First-principles data

We ran r2SCAN+rVV10 on KC7Bi3 (P6/m) and found that its volume is 19 Å³ per atom. We ran r²SCAN on tetragonal TiRu2Zn2 (I4/mmm, No. 139) and found that its shear modulus is 63 GPa and its Young's modulus is 169 GPa. When Ca3La2Ni6 (R-3m) is calculated with a learned potential, on a structure that the potential relaxed and DFT didn't, the volume by a learned potential, on a structure that it relaxed and DFT didn't is 23.49 Å³ per atom, the formation energy by a learned potential, on a structure that it relaxed and DFT didn't is -0.187 eV per atom and the energy above rivals by a learned potential, on a structure that it relaxed and DFT didn't is 36 meV per atom. We ran r²SCAN on rhombohedral HfMoSi2N5 (R3m, No. 160) and found that its bulk modulus is 107 GPa. When a cubic RuTeSe(201) slab (P213, No. 198) is calculated with r²SCAN, the surface energy is 1.2 J/m². When tetragonal Mg6NiFeO8 (I4/mmm, No. 139) is calculated with r2SCAN+U, the net moment is 0.1 μB per atom. When Ti2ReNi2Ga (P-3m1) is calculated with GGA-PBEsol, the volume is 13 Å³ per atom. We ran r²SCAN on trigonal Y6Zr3NbSn6 (P312, No. 149) and found that its density is 6.59 g/cm³, its energy above competing phases is 37 meV/atom, its cohesive energy is 4.95 eV/atom and its states at Fermi level is 0.60 per eV per atom. We ran r2SCAN+rVV10 on triclinic MnZn5In11AlSn6Sb24 (P1, No. 1) and found that its energy of formation is -0.1 eV per atom. We ran rev-vdW-DF2 on rhombohedral Lu2Mg2Rh3Te8 (R-3m, No. 166) and found that its density is 7.44 g/cm³, its energy above competing phases is 88 meV/atom and its states at Fermi level is 0.23 per eV per atom. When BaCd18Zn17Se36 (P-4m2) is calculated with HSEsol, the energy of formation is -0.8 eV per atom. We ran r²SCAN on rhombohedral TaWC2 (R-3m, No. 166) and found that its density is 15.05 g/cm³, its cohesive energy is 7.97 eV/atom and its states at Fermi level is 0.368 per eV per atom.